Calculated properties

α-cristobalite SiO₂(101) surface with 4.9 single silanol groups per nm², Cl atom (bonded to Al) of intact adsorbed AlCl3, surface concentration Γ = 0.61 nm⁻² by r²SCAN ΔSCF on r²SCAN+rVV10 geometries (remark: not checked against measurements) => Cl 2p3/2 binding energy shift relative to Cl bonded to Al in gas-phase AlCl₃ -1.68 eV, initial-state part of BE(Cl 2p3/2) − BE(2p3/2 of Al-bonded Cl in AlCl₃ gas) -1.12 eV, Cl 2p3/2 final-state shift (screening part only) vs. Al-bonded Cl in AlCl₃(g) -0.56 eV
Ge(SiH₃)₂ → Ge(SiH₃) + SiH₃ (gas phase) by CCSD(T)//ωB97X-D3(BJ) (remark: not checked against measurements) => energy required to break the bond at T = 0 K 2.48 eV
hexagonal GaN [P6₃mc], inversion domain boundary of the type IDB* on (10-10), electron concentration 10×10²⁰ cm⁻³ by DFT-r2SCAN => expansion normal to the fault plane 0.046 Å
ZrSiO₄ (amorphous), reaction Si-O + H2O → Si-OH + H-O of one molecule with one Si-O bond, one site chosen for a low-lying TS, bond length 1.67 Å, attacked Si neighbors: 4 O, leaving O neighbors: 1 Si + 2 Zr, angles to the bond: 98°, 105° by r²SCAN+rVV10 (remark: a learned potential made the glass; rough, as the saddle's unstable mode wasn't resolved) => ΔZPE‡ relative to the separated gas molecule and glass host 0.08 eV
tetragonal NbAs [I4₁md], free-standing 0.81 nm diameter [100] nanowire, periodic Nb₅As₅ cell of 10 atoms, current parallel to the wire, at 300 K by RPBE on rescaled r²SCAN geometries (remark: not checked against measurements; very sensitive to the Fermi level) => conductance in the ballistic limit (Fermi energy shifted by -0.2 eV) 3.22 G₀, conductance in the ballistic limit (Fermi energy shifted by -0.1 eV) 2.06 G₀, conductance in the ballistic limit (Fermi energy shifted by +0.1 eV) 3.80 G₀, conductance in the ballistic limit (Fermi energy shifted by +0.2 eV) 3.96 G₀
(110)-oriented Mo with a (2×1) superstructure of O in threefold hollows (one O per two surface Mo atoms), reaction Hf(NMe2)4 → C8H23HfN4* + H* (by C-H scission, with the H going to the surface's O; Hf(NMe2)4 = tetrakis(dimethylamido)hafnium), 1.12 nm² supercell by r²SCAN+rVV10 (remark: crowded by its periodic images; other bonds change too) => dTS(H–O) of the bond formed in the reaction 1.20 Å, dTS(C–H) of the bond cleaved in the reaction 1.54 Å, lower limit of the transition-state imaginary frequency 1364 cm^-1
tetragonal Nb₂OsB₂ [P4/mnc], at the r2SCAN equilibrium geometry by PBEsol + Boltzmann transport with a constant mean free path (remark: not checked against measurements) => Δρ⊥/ρ0 (orbital, averaged over three axes, Bλ = 100 T·nm) 4.0 %, Δρ⊥/ρ0 (orbital, averaged over three axes, Bλ = 1000 T·nm) 95 %, relative resistivity change from orbital motion in a longitudinal magnetic field, averaged over three axes at Bℓ = 100 T nm 1.9 %, relative resistivity change from orbital motion in a longitudinal magnetic field, averaged over three axes at Bℓ = 1000 T nm 28 %
Pt(111) with 0.9 F per nm² on its terrace, etch step *PtF2 + *F → PtF3(g) (the Pt is an adatom, and takes F from the terrace), 1.07 nm² cell by r²SCAN+rVV10 (remark: not checked against measurements; its electronic state is in doubt; the open-shell product is less sure) => ΔEr for forming the separated products 3.57 eV, desorption energy (E_des) of the gas-phase product 3.87 eV
InGaZnO₄ (amorphous, low density, 4.75 g/cm³), In atom (bonded to 5 O at 2.03 to 2.38 Å), undefected host, quenched structure no. 4 by LAK on r²SCAN geometries (remark: such values missed their lab check, which had only other elements; a learned potential made the glass) => QCC C_Q for In-115 230 MHz
bare W(110), reaction AlMe2(OiPr) → AlMe(OiPr)* + Me* (AlMe2(OiPr) = isopropoxodimethylaluminium) at a full inhibitor layer of acetic acid (bound by AcOH → C2H3O2* + ½ H2; 7.4 per nm²), less one molecule per cell,, 1.48 nm² cell by rev-vdW-DF2//r²SCAN+rVV10 (remark: not checked against measurements; the inhibitors move aside, over an unknown barrier) => adsorbed-product state energy with respect to the isolated reactants -0.42 eV
a-In-Zn-O (cation ratio In:Zn = 2:1), O atom (bonded to 3 In and 1 Zn; 3.39 Å from the defect) at interstitial H (charge +1; as a hydroxyl; nearest metals Zn at 2.7 Å, In at 2.7 Å, In at 2.9 Å, Zn at 3.0 Å and In at 3.2 Å) by DFT-r2SCAN (remark: not checked against measurements; a learned potential made the glass; without the cell's charged background, about 0.2 eV higher per unit of positive charge; with the core hole its sign may differ) => O 1s BE shift (initial state only) vs. mean O BE of the defect-free film 0.67 eV, ΔEB(O 1s, initial state) with respect to the same site in the defect-free cell -0.05 eV
Si3Ge (P-4m2) with In on 4.17% of the Si sites (1.5×10²¹ cm⁻³), ordered alloy, periodic array of neutral dopants, site beside 2 Si and 2 Ge, at the undoped r2SCAN lattice, site symmetry mm2, no spin-orbit coupling by HSE06 on r²SCAN geometries (remark: not checked against measurements; another form is close in energy, and other methods may prefer it) => VBM energy of the doped crystal relative to the pristine VBM, after alignment at the host cores 0.295 eV, spectral weight retained by the valence band edge 85 %, In character of the VBM 9.0 %, change in CBM energy due to doping, with the host atom cores as reference 0.063 eV, Bloch spectral weight of the CB edge 97 %, In share of the CB edge 2.5 %
one Y atom on free-standing pristine monolayer 1T-HfSe2 by RPBE on r²SCAN+rVV10 geometries (remark: not checked against measurements; may not be converged; assumes that the spin changes freely) => trans-sheet penetration energy barrier measured from the as-landed position 2.44 eV
gas-phase bond fission of YBr₂ yielding YBr + Br by ωB97M-V//ωB97X-D3(BJ) (remark: not checked against measurements) => energy required to break the bond at T = 0 K 4.17 eV
O interstitial in a stack of amorphous HfO₂ between two TiN(001) electrodes, 1.9 Å from the outermost atomic plane of the electrode at interface 2, 8.6×10¹³ cm⁻² by DFT-r2SCAN (remark: one site in one model; the defect moves or rebonds away from this site; includes a wider rearrangement of the stack; only its sign was checked against measurements) => change in the barrier to electrons at the gate electrode (positive when the effective work function goes up) 0.49 eV
Cd-doped polar orthorhombic HfO₂ (Pca2₁) with Cd on 3.12% of cation sites and charge-compensating vacancies on 1.56% of O sites, no applied stress, one SQS realization with cell contents Hf₃₁CdO₆₃ by r²SCAN+rVV10 => crystal volume per cation-sublattice site 33.23 Å3, average anion off-centring along the polar direction, relative to the fluorite sites 0.280 Å
Mn substituting for Si at the (011) twin boundary in C54 TiSi2, 0.88 solute atoms per nm², with a the shortest axis and c the longest by PBEsol + Landauer transport (remark: the same calculation in r2SCAN missed its lab check on pure metals' clean boundaries; what a magnetic solute adds depends strongly on the functional; the functionals differ on the solute's moment; may not be converged) => added area-specific resistance vs. the undoped boundary 0.278 fΩ m², AR 1.06 fΩ m², mean electron reflection probability 39.3 %, Landauer G/A 0.3708 ×10¹⁵ S/m²
gas-phase reaction Si(NH2)(OMe)3 → Si(NH2)(OMe)2 + OMe by PBE0-D3(BJ) => reactant Si-O distance to the leaving group 1.634 Å, total WMBO to the leaving ligand 0.75, reciprocal of the compliance constant of the bond that breaks 474 N/m, Q_Bader(L), L = leaving ligand, reactant geometry -0.83 e, non-ZPE-corrected dissociation energy to fragments in their unrelaxed geometries 511 kJ mol⁻¹
rutile TiO₂ supercell (8 formula units) containing 1 oxygen vacancy and 2 Sc substituting for Ti, coherent (101) epitaxy on SnO₂, most stable of the configurations tested, P1, ideal rutile setting, single-domain state at 0 K, strain held fixed by DFT (LDA) (remark: the same calculation in r2SCAN+rVV10 missed its lab check; undoped rutile TiO2 comes out much too soft) => minimum eigenvalue of the total (electronic + ionic) dielectric tensor 17.9, second-largest eigenvalue of the total (electronic + ionic) dielectric tensor 39.4, largest principal static dielectric constant 96.2
the aqueous cleavage of the Si-O bond of Si(CH3)3-OSiH3 (a cluster model of a low-k organosilicate) by HF with HCl, 3 further explicit waters, etchant at 1 mol/L, its parts already together, direct path with no adduct by ωB97M-V/SMD//B3LYP-D4 (remark: this method missed its lab check) => Gibbs free energy barrier at 25 °C (largest rise from the reactants or any preceding minimum) 79.8 kJ mol⁻¹, log10 of the reaction rate per bond in 1/s from the Eyring equation at 25 °C with the preassociated etchant complex at 1 M -1.2
gaseous CF2BrI, name: bromodifluoroiodomethane by ωB97X-D3(BJ) => distance between the central C atom and a coordinating F atom 1.337 Å, C-Br internuclear distance 1.926 Å, C-I internuclear distance 2.130 Å, angle Br-C-F 109 °, angle Br-C-I 112 °, angle between two C–F bonds 108 °
rutile TiO₂ supercell (8 formula units) containing 1 oxygen vacancy and 2 Al substituting for Ti, lowest in energy of the configurations sampled, (001) film fully strained on RuO₂, Cm structure, undistorted rutile axes a ≤ b, monodomain at 0 K with strain held fixed by r²SCAN+rVV10 with PBEsol's Born charges and ε∞ (remark: this method missed its lab check; undoped rutile TiO2 comes out much too soft) => out-of-plane dielectric constant between fields of ±1 MV/cm 62.8, out-of-plane ΔP at 1 MV/cm (stiffer polarity) 5.26 μC cm⁻², volumetric energy storage density (ESD) at 1 MV/cm across the film thickness in the stiffer bias polarity 2.56 J/cm³
aqueous deprotonation reaction [Pt(OH)₃(H₂O)₃]⁺ → [Pt(OH)₄(H₂O)₂] + H⁺ by DLPNO-CCSD(T)/CBS//B3LYP-D4 plus ωB97M-V/SMD solvation with no outer waters and a literature proton hydration energy (remark: the same calculation in ωB97M-V/SMD missed its lab check; the method's mean absolute error on like measurements is 4.4 log units) => pKa (25 °C) 2.2
freestanding (110)-oriented rutile TiO₂ (P42/mnm) film 4 cation layers thick, 2×1 cell, with 2 × (O replaced by 2 F) on each face per 38 Å² cell by r²SCAN+rVV10 (remark: not checked against measurements) => mean cation Bader charge QB in cation layer 1 from the surface, averaged over the upper and lower faces 2.39 e, mean cation Bader charge QB in cation layer 2 from the surface, averaged over the upper and lower faces 2.36 e
amorphous In-Ga-Zn oxide (In:Ga:Zn = 5:1:6), O atom (bonded to 2 In and 2 Zn at 1.98 to 2.18 Å), defect-free, quenched sample 3 by r²SCAN with semicore states (remark: such values missed their lab check; a learned potential made the glass) => ¹⁷O NMR quadrupolar coupling parameter C_Q 4.19 MHz
CH₃-passivated Si(111) with one CH₃ per outermost Si atom, etch step (*Si)3Si(CH3) + HF(g) → (*Si)3SiF + CH4(g) (HF replacing CH3), 1.15 nm² surface cell by HSE06-D3(BJ)//r²SCAN+rVV10 (remark: not checked against measurements) => ΔE_ads prior to reaction (< 0 when bound) -0.13 eV, reaction energy from separated reactants to separated products -1.26 eV, reaction energy from separated reactants to adsorbed products -1.38 eV, desorption energy of the gas-phase product 0.12 eV
zinc-blende InP [F-43m], vacancy of In next to interstitial H, charge -2, C3v symmetry by PBEsol at r²SCAN's lattice => bond length r(H–P) at the defect centre (64-site cell, one-point Brillouin-zone sampling) 1.439 Å
hexagonal La2O3 [P-3m1], Mg migration by the vacancy mechanism, path: the lowest for long-range travel within one plane, on La's site, paired with a vacancy of La, charge -4 by DD-r²SCAN (remark: the pair may not be bound; a rival form or path lies close; not checked against measurements) => lowest eigenvalue of the saddle-point elastic dipole tensor relative to the orientation-averaged ground state (positive for lattice expansion) -6.8 eV, intermediate principal component of the activation elastic dipole, saddle point minus orientation-averaged ground state (positive if it expands the crystal) -1.3 eV, maximum eigenvalue of the elastic dipole difference P_saddle − ⟨Pgs⟩, with ⟨ ⟩ the average over orientations (positive = expansive) 11.0 eV
the reaction W(N(CH3)2)* → W(CH3NCH2)* + H* on Si-terminated tetragonal WSi2(112) by rev-vdW-DF2 (remark: this method puts whole depositions too far uphill) => energy of reaction with all species adsorbed separately -0.13 eV
amorphous Al₂O₃ with an amorphous HfO₂ overlayer, O atom (bonded to 2 Hf at 2.01 to 2.12 Å and 1 Al at 2.04 Å; 2.3 Å from the defect's centre; 1.0 Å into the amorphous HfO2 from the interface) at an O vacancy (charge 0; 1.0 Å into the amorphous Al2O3 from the interface) in a stack by PBEsol ΔSCF on HSE06 geometries (remark: atoms' shifts narrowly missed their lab check; one small model of the interface) => O 1s BE shift vs. the same atom without the defect 0.07 eV, contribution of initial-state effects to the oxygen 1s XPS shift compared with the same atom without the defect 0.14 eV, O 1s ΔBE, final-state part (with defect minus without, same atom) -0.07 eV
SiI3 adsorbed on Si-terminated PtSi(011) (axes b < a < c) by rev-vdW-DF2 (remark: this method missed its lab check; a pose with a barely broken bond is lower; some starts fell apart, so it may be short-lived) => E_f [HI(g)/SiH₄(g)/H₂(g) reference] -3.49 eV
8-formula-unit BaTiO₃ perovskite supercell with 2 Sn substituted for Ti, stress-free SQS, one configuration, sp. gr. Cm, pseudocubic c ≥ b ≥ a by DFT (LDA) (remark: the same calculation in r2SCAN+rVV10 missed its lab check; the cell is polar, so this may be a frozen ferroelectric's response) => wavenumber of the soft transverse optical phonon polarised along a 137 cm^-1, b-axis soft-mode frequency 137 cm^-1, polar soft-mode frequency ωSM along c 135 cm^-1, soft-mode fraction of the ionic dielectric constant along a 0.21, b-axis soft-mode contribution normalized to the b-axis ionic dielectric constant 0.21, c-axis soft-mode contribution normalized to the c-axis ionic dielectric constant 0.11